Simulation summary

InGaZnO4 quenched into the amorphous state at 270 K ps⁻¹, Ga atom (bonded to 4 O; 2.78 Å from the defect) at an O vacancy (charge +2; the missing O was bonded to 3 In and 1 Ga; nearest metals In at 2.0 Å, In at 2.2 Å, Ga at 2.8 Å, In at 2.8 Å and In at 3.5 Å) by HSE06 on r²SCAN geometries (remark: such values missed their lab check; a learned potential made the glass; the structure isn't a minimum in HSE06; includes a lasting rearrangement of the glass) -> ⁷¹Ga quadrupole coupling constant (C_Q) 22.0 MHz
a-Ga-Zn-O (cation ratio Ga:Zn = 1:2), Ga atom (bonded to 4 O; 3.36 Å from the defect) at an O vacancy holding two H (charge +2; as one H on metal and a hydroxyl; the missing O was bonded to 1 Ga and 3 Zn; nearest metals Ga at 1.9 Å, Zn at 1.9 Å, Zn at 2.1 Å, Zn at 2.8 Å and Zn at 3.3 Å) by HSE06 on r²SCAN geometries (remark: such values missed their lab check; a learned potential made the glass) -> ⁷¹Ga quadrupole coupling constant (C_Q) -8.2 MHz
amorphous indium gallium zinc oxide with an atomic ratio of In:Ga:Zn = 1:3:2, Ga atom (bonded to 4 O; 3.43 Å from the defect) at an O vacancy holding one H (charge +1; as H on metal; the missing O was bonded to 1 In, 1 Ga and 2 Zn; nearest metals Ga at 1.7 Å, Zn at 2.1 Å, Zn at 2.3 Å, In at 2.8 Å and Ga at 3.5 Å) by HSE06 on r²SCAN geometries (remark: such values missed their lab check; a learned potential made the glass) -> ⁷¹Ga quadrupole coupling constant (C_Q) 18.7 MHz
amorphous In-Ga-Zn oxide (In:Ga:Zn = 4:1:1), Ga atom (bonded to 5 O; 3.96 Å from the defect) at an O vacancy (charge +2; the missing O was bonded to 2 In and 2 Ga; nearest metals Ga at 2.2 Å, In at 2.3 Å, In at 2.5 Å, Ga at 2.8 Å and Zn at 3.3 Å) by LAK on r²SCAN geometries (remark: such values missed their lab check; a learned potential made the glass; includes a lasting rearrangement of the glass) -> ⁷¹Ga quadrupole coupling constant (C_Q) -17.3 MHz
amorphous Ga2O3 (a-Ga2O3), Ga atom (bonded to 4 O at 1.82 to 1.91 Å), no defects, quench #1 by DFT-r2SCAN (remark: such values missed their lab check; a learned potential made the glass) -> ⁷¹Ga quadrupole coupling constant (C_Q) 14.1 MHz, EFG asymmetry parameter η 0.57
a-Ga-Zn-O (cation ratio Ga:Zn = 1:5), Ga atom (bonded to 4 O; 2.95 Å from the defect) at an O vacancy holding two H (charge 0; as two H on metals; the missing O was bonded to 2 Ga and 1 Zn; nearest metals Ga at 1.7 Å, Zn at 1.9 Å, Ga at 2.9 Å, Zn at 3.4 Å and Zn at 3.6 Å) by LAK on r²SCAN geometries (remark: such values missed their lab check; a learned potential made the glass; includes a lasting rearrangement of the glass; the sign means little, as η is near 1) -> ⁷¹Ga quadrupole coupling constant (C_Q) 15.0 MHz
amorphous In-Ga-Zn oxide (In:Ga:Zn = 1:1:2), Ga atom (bonded to 4 O at 1.78 to 1.90 Å), defect-free, quenched sample 1 by DFT-r2SCAN (remark: such values missed their lab check; a learned potential made the glass) -> ⁷¹Ga quadrupole coupling constant (C_Q) -22.8 MHz, EFG asymmetry parameter η 0.47
amorphous In-Ga-Zn oxide (In:Ga:Zn = 3:1:1), Ga atom (bonded to 5 O; 2.85 Å from the defect) at interstitial H (charge +1; as a hydroxyl; nearest metals In at 2.6 Å, In at 2.7 Å, In at 2.8 Å, Ga at 2.8 Å and In at 3.0 Å) by DFT-r2SCAN (remark: such values missed their lab check; a learned potential made the glass) -> ⁷¹Ga quadrupole coupling constant (C_Q) 15.1 MHz, EFG asymmetry parameter η 0.37
amorphous Ga-Zn oxide (Ga:Zn = 2:1), Ga atom (bonded to 4 O; 3.42 Å from the defect) at interstitial H (charge +1; as a hydroxyl; nearest metals Ga at 2.2 Å, Ga at 2.3 Å, Ga at 2.6 Å, Ga at 2.8 Å and Ga at 3.4 Å) by DFT-r2SCAN (remark: such values missed their lab check; a learned potential made the glass) -> ⁷¹Ga quadrupole coupling constant (C_Q) 15.4 MHz, EFG asymmetry parameter η 0.88
amorphous In-Ga-Zn oxide (In:Ga:Zn = 2:1:1), Ga atom (bonded to 4 O; 3.44 Å from the defect) at interstitial H (charge -1; as H on metal; nearest metals In at 1.9 Å, In at 1.9 Å, In at 2.9 Å, Zn at 3.3 Å and Ga at 3.4 Å) by LAK on r²SCAN geometries (remark: such values missed their lab check; a learned potential made the glass; usually not the lowest form at this charge) -> ⁷¹Ga quadrupole coupling constant (C_Q) 16.1 MHz
a-Ga-Zn-O (cation ratio Ga:Zn = 5:1), Ga atom (bonded to 4 O at 1.81 to 1.86 Å), no defects, quench #2 by r²SCAN with semicore states (remark: such values missed their lab check; a learned potential made the glass) -> ⁷¹Ga quadrupole coupling constant (C_Q) -17.9 MHz
amorphous In-Ga-Zn oxide (In:Ga:Zn = 2:2:1), Ga atom (bonded to 4 O; 2.84 Å from the defect) at interstitial H (charge +1; as a hydroxyl; nearest metals Ga at 2.4 Å, Zn at 2.6 Å, In at 2.7 Å, Ga at 2.8 Å and In at 2.9 Å) by DFT-r2SCAN (remark: such values missed their lab check; a learned potential made the glass) -> ⁷¹Ga quadrupole coupling constant (C_Q) 23.2 MHz, EFG asymmetry parameter η 0.56
amorphous indium gallium zinc oxide with an atomic ratio of In:Ga:Zn = 2:3:1, Ga atom (bonded to 4 O; 2.61 Å from the defect) at interstitial H (charge +1; as a hydroxyl; nearest metals Ga at 2.4 Å, In at 2.4 Å, Zn at 2.5 Å, Ga at 2.6 Å and Ga at 2.9 Å) by DFT-r2SCAN (remark: such values missed their lab check; a learned potential made the glass; the sign means little, as η is near 1) -> ⁷¹Ga quadrupole coupling constant (C_Q) 14.2 MHz, EFG asymmetry parameter η 0.92
amorphous In-Ga oxide (In:Ga = 1:5), Ga atom (neighbours O at 1.84, 1.85, 1.88 and 1.92 Å; nearest metal Ga at 2.94 Å; 2.39 Å from the defect) at an O vacancy (charge +2; the missing O was bonded to 1 In and 3 Ga; nearest metals In at 2.0 Å, Ga at 2.2 Å, Ga at 2.4 Å, Ga at 2.8 Å and Ga at 3.3 Å) by DFT-r2SCAN (remark: such values missed their lab check; a learned potential made the glass; includes a lasting rearrangement of the glass) -> ⁷¹Ga quadrupole coupling constant (C_Q) 27.1 MHz, EFG asymmetry parameter η 0.19
amorphous indium gallium zinc oxide with an atomic ratio of In:Ga:Zn = 1:2:1, Ga atom (neighbours O at 1.79, 1.80, 1.85 and 1.89 Å; nearest metal Ga at 2.90 Å; 2.4 Å from the defect) at interstitial H (charge +1; as a hydroxyl; nearest metals Ga at 2.4 Å, In at 2.6 Å, In at 2.7 Å, In at 2.9 Å and In at 3.0 Å) by HSE06 on r²SCAN geometries (remark: such values missed their lab check; a learned potential made the glass) -> ⁷¹Ga quadrupole coupling constant (C_Q) 19.9 MHz, EFG asymmetry parameter η 0.35
a-In-Ga-O (cation ratio In:Ga = 1:1), Ga atom (neighbours O at 1.86, 1.88, 1.90, 1.98 and 1.98 Å; nearest metal Ga at 2.88 Å; 3.92 Å from the defect) at an O vacancy (charge +2; the missing O was bonded to 2 In and 1 Ga; nearest metals In at 2.1 Å, In at 2.7 Å, Ga at 3.0 Å, Ga at 3.1 Å and Ga at 3.2 Å) by HSE06 on r²SCAN geometries (remark: such values missed their lab check; a learned potential made the glass; includes a lasting rearrangement of the glass) -> ⁷¹Ga quadrupole coupling constant (C_Q) 11.8 MHz, EFG asymmetry parameter η 0.81
amorphous indium gallium zinc oxide with an atomic ratio of In:Ga:Zn = 1:4:1, Ga atom (neighbours O at 1.85, 1.85, 1.89 and 1.89 Å; nearest metal Ga at 2.98 Å; 2.15 Å from the defect) at an O vacancy (charge +2; the missing O was bonded to 1 In and 2 Ga; nearest metals Ga at 1.7 Å, Ga at 2.1 Å, In at 2.8 Å, Zn at 3.0 Å and Ga at 3.4 Å) by HSE06 on r²SCAN geometries (remark: such values missed their lab check; a learned potential made the glass; the sign means little, as η is near 1) -> ⁷¹Ga quadrupole coupling constant (C_Q) 22.9 MHz, EFG asymmetry parameter η 0.94